Simulation summary

Within r2SCAN on HSE06 geometries, nitrogen in an interstitial position in 4H-SiC (4H polytype, charge +2, spin 1/2, about Cs symmetry, nucleus: N with 1 C at 1.27 Å and 2 Si at 1.84 Å, part of the defect and with the most spin) is found to have a quadrupole coupling eQVzz/h of ¹⁴N of 1.80 MHz and a net spin on the atom (in its Voronoi cell) of 0.447 electrons.